| compound | symmetry | system | theory | remark | result |
|---|---|---|---|---|---|
| amorphous SiO2 with 4.1 OH per nm² | - | reaction O-[C5H13O2Si]* + HfI4 → O-HfI3* + [C5H13O2Si]I at a full inhibitor layer of trimethoxy(propyl)silane (bound by Si(nPr)(OMe)3 + H* → SiC5H13O2* + CH4O; 2.8 per nm²), less one molecule per cell,, 1.45 nm² cell, gas at 10 Pa | transition-state theory on ωB97M-V//r2SCAN+rVV10 | not checked against measurements; one patch of a glass that a learned potential made; the slab has a lower form; with estimated vibrations | log10 k_fwd (k_fwd in s⁻¹, adsorbed reactant) at 250 °C -8.0 |
| amorphous InGaZnO4 with 6.9 OH per nm² | - | reaction O-SiH3* + H2O → O-SiH2(OH)* + H2 (co-reactant's ligand exchange; following O-H* + SiH3(NiPr2) → O-SiH3* + HNiPr2; the grafted Si is bonded to one O of the surface), 1.16 nm² cell | r2SCAN+rVV10 | this method missed its lab check on barriers; a higher saddle may lie on the way; one patch of a glass that a learned potential made; the barrier may be largely the molecule's release from another site | surface reaction barrier from the adsorbed reactant, E_act 1.44 eV; ΔE_TS with reactants at infinite separation as reference 0.31 eV; reverse reaction barrier relative to the adsorbed product state 1.70 eV |
| HfO2 | Pca21 | Zr on Hf's site | r2SCAN with HSE06 band edges | the carriers may be the host's own; a charge may not be stable; such peaks were too low in GaN | PL peak position for radiative hole capture by the -4 charge state 4.61 eV |